Calculated properties

Within HSE, CsZnP [P-6m2] (-0.8% uniaxial strain along [1-100]) is found to have a mean transverse strain ε_trans of 0.150 %.

GeSi5 [P-3m1] (-2% uniaxial strain along [0001]) was studied in r²SCAN, where its mean transverse strain ε_trans equals 0.339 %.

Within r2SCAN+D3(BJ), 1T-TiS₂ (uniaxial strain ε = -2% along [0001]) is found to have a mean transverse strain ε_trans of 0.127 %.

tetragonal CaAu₂Sn₇ [I4/mmm, No. 139] (uniaxial strain ε = +1.5% along [001]) was studied in r²SCAN, where its mean transverse strain ε_trans equals -0.543 %.

Within r²SCAN, tetragonal ordered TaW₀.₈Mo₀.₂ [P4/mmm, No. 123] (uniaxial strain ε = +3% along [110]) is found to have a mean transverse strain ε_trans of -1.018 %.

tetragonal Mn₂GeSe₄ [I-42m, No. 121] (uniaxial strain ε = -0.8% along [001]) was studied in GGA-PBEsol, where its mean transverse strain ε_trans equals 0.497 %.

tetragonal CrFe₅Al₄ [P4/mmm, No. 123] (uniaxial strain ε = +1.5% along [001]) was studied in GGA-PBEsol, where its mean transverse strain ε_trans equals -0.476 %.

Li2BaCd2Ge2 [R-3m] (+1% uniaxial strain along [1-100]) was studied in GGA-PBEsol, where its mean transverse strain ε_trans equals -0.252 %.